We ran PET-MAD-S 1.6 (machine-learned potential) on a sheet of CdI2 (+1% biaxial strain in its plane) and found that its energy difference ΔE with respect to the unstrained lattice is 1.097 meV/atom and its mean normal membrane stress (tension positive) is 0.326 N/m.
When a sheet of In2TeSe (-2% biaxial strain in its plane) is calculated with PET-OMat-S (machine-learned potential), the energy difference ΔE with respect to the unstrained lattice is 5.816 meV/atom and the mean normal membrane stress (tension positive) is -1.222 N/m.
When W3MoO12 (space group P4/mmm) (+2% biaxial strain in the (110) plane) is calculated with PET-OMat-S (machine-learned potential), the energy difference ΔE with respect to the unstrained lattice is 14.18 meV/atom and the average in-plane stress (tensile positive) is 7.631 GPa.
We ran PET-OMAD-S (machine-learned potential) on TiCoSi (space group Pnma) (+1.2% shear strain between [100] and [010]) and found that its energy difference ΔE with respect to the unstrained lattice is 0.737 meV/atom and its τ_shear is 1.548 GPa.
When ordered Sn0.5Ge0.5O (space group P4/nmm, #129) (uniaxial strain ∥ [110]: +1%) is calculated with optB88-vdW, the energy difference ΔE with respect to the unstrained lattice is 0.998 meV/atom and the axial stress under uniaxial loading (tensile positive) is 1.682 GPa.
We ran rigid-ion Morse (force field) on Mg2SnSiO6 (space group R3, #146) (+3% (0001) biaxial strain) and found that its energy difference ΔE with respect to the unstrained lattice is 23.02 meV/atom and its average in-plane stress (tensile positive) is 11.39 GPa.
When Ba4HfZr3O12 (space group Im-3m, #229) (-2% (001) biaxial strain) is calculated with PET-OMAD-S (machine-learned potential), the energy difference ΔE with respect to the unstrained lattice is 13.52 meV/atom and the average in-plane stress (tensile positive) is -7.761 GPa.
When B2 FeAl (-2% (001) biaxial strain) is calculated with CHGNet 0.3.0 (machine-learned potential), the energy difference ΔE with respect to the unstrained lattice is 4.332 meV/atom and the average in-plane stress (tensile positive) is -2.879 GPa.
When GaAlNAs (space group P3m1, #156) (shear strain of +1.5% between the [0001] and [1-100] directions) is calculated with PET-OMAD-S (machine-learned potential), the energy difference ΔE with respect to the unstrained lattice is 0.453 meV/atom and the τ_shear is 0.571 GPa.
When Sr2RuSnO6 (space group C2/m) (+1% uniaxial strain along [100], other dimensions held) is calculated with SevenNet-l3i5 (machine-learned potential), the energy difference ΔE with respect to the unstrained lattice is 0.954 meV/atom and the axial stress under uniaxial loading (tensile positive) is 2.293 GPa.
When YIn2Cu3O6 (space group C2/m, #12) (uniaxial strain ∥ [001]: +1.2%) is calculated with DFT (PBEsol), the energy difference ΔE with respect to the unstrained lattice is 0.687 meV/atom and the axial stress under uniaxial loading (tensile positive) is 1.383 GPa.
When NbP (space group I4_1md, #109) (+1% (001) biaxial strain) is calculated with DFT (PBE), the energy difference ΔE with respect to the unstrained lattice is 3.295 meV/atom and the average in-plane stress (tensile positive) is 3.291 GPa.